LDA predicts that RbNiSbF6 (P3) has a maximum local spin moment of 1.649 Bohr magnetons. r²SCAN predicts that CsYIn2Br6 (R3) has a mean atomic volume of 41 A^3/atom. PBEsol predicts that ordered HgSe0.8Te0.2 (R-3m) (remark: doubtful) has a DOS near EF (about ±0.2 eV) of 0.425 states/eV per atom. LDA gives BaAl2S2Se2 (Cccm) (remark: doubtful) an effective mass of electrons of 0.63 m_0.